Computed values

[r²SCAN with HSE06 band edges] ceria (CeO2) (space group Fm-3m), interstitial Mo, in the growth that favours it most (remark: further charges may be stable): formation energy with Fermi level at valence band top (charge +6) = -10.11 eV, formation energy with Fermi level at valence band top (charge +5) = -8.85 eV, formation energy with Fermi level at valence band top (charge +4) = -7.83 eV, formation energy with Fermi level at valence band top (charge +3) = -6.10 eV, formation energy with Fermi level at valence band top (charge +2) = -4.36 eV
[hybrid DFT (HSE06)] low quartz (silicon dioxide), silicon–oxygen divacancy (remark: v_O–v_Si(-4) may not be converged): metastable transition level above valence band (-3/-4) = 7.59 eV, metastable transition level below conduction band (-3/-4) = 0.19 eV
[DFT (r2SCAN)] Pr4NS3Cl3 (10-10) surface (space group P63mc), S termination above 2 Cl: surface energy = 0.34 J/m2
[r²SCAN+rVV10] LuTeBr (space group Pmmn): layer electron affinity = 3.87 eV, layer thickness between outermost nuclei = 5.99 Å, layer spacing in the crystal = 8.05 Å, shortest contact between layers = 4.00 Å